First-principles data

According to transition-state theory on optB88-vdW//r2SCAN+rVV10 (no better than guessing on published processes), the initial uptake of tricarbonyl(trimethylenemethane)ruthenium after the inhibitor ethanol (100 Pa; a layer with a one-molecule gap in each cell wherever it stays) on bare (100)-oriented TiN relative to amorphous Si3N4 with surface group densities of 4.3 nm⁻² for NH2 and 4.3 nm⁻² for NH (precursor at 10 Pa) (remark: r2SCAN+rVV10 missed its lab check on sticking probabilities; first steps on ideal surfaces, not a film's selectivity; one patch of a glass that a learned potential made; the limits are for a further step that takes 1 s or no time; the slab has a lower form; this approach missed its lab check on selectivity; uptake on Si3N4 is rough; uptake on TiN(100) may be too low) has a lower-bound estimate of the decadic logarithm of the uptake-rate ratio of TiN(100) to Si3N4 at 150 °C of -21.2, a lower-bound estimate of the decadic logarithm of the uptake-rate ratio of TiN(100) to Si3N4 at 250 °C of -19.6, a lower-bound estimate of the decadic logarithm of the uptake-rate ratio of TiN(100) to Si3N4 at 350 °C of -18.6, an upper estimate of the log10 relative uptake rate, TiN (100) versus Si3N4, at 150 °C of -7.3, an upper estimate of the log10 relative uptake rate, TiN (100) versus Si3N4, at 250 °C of -4.9 and an upper estimate of the log10 relative uptake rate, TiN (100) versus Si3N4, at 350 °C of -4.4.